LaScTaNbO₈ (space group C2, monoclinic) by DFT (PBEsol) (remark: doubtful: it includes the strain energy of another functional's geometry) => formation energy per atom -3.18 eV atom⁻¹
InGa₂P₃ (space group Cmc2₁, orthorhombic) by DFT-LDA (remark: doubtful: it includes the strain energy of another functional's geometry) => formation energy per atom -0.33 eV atom⁻¹
Hg₃Sb₂S₂Cl₈ (space group C2/m, monoclinic) by SCAN (remark: doubtful: it includes the strain energy of another functional's geometry) => formation energy per atom -0.76 eV atom⁻¹
Zn₄TeSe₃ (space group P-43m, cubic) by PET-OMAD-S+D3(BJ) (machine-learned potential) => formation energy per atom -0.51 eV atom⁻¹
FeB-type TiSi by DFT-LDA (remark: doubtful: it includes the strain energy of another functional's geometry) => formation energy per atom -0.87 eV atom⁻¹ [measured: formation enthalpy = -159 kJ/mol]
RbAuCl₃ (space group C2/m, monoclinic) by PET-OMat-S+D3(BJ) (machine-learned potential) => formation energy per atom -1.25 eV atom⁻¹
GaScIn₂O₆ (space group R3, rhombohedral) by DFT (PBEsol) => formation energy per atom -2.20 eV atom⁻¹
Si3GeN4O2 (space group P1) by DFT-LDA (remark: doubtful: it includes the strain energy of another functional's geometry) => formation energy per atom -1.85 eV atom⁻¹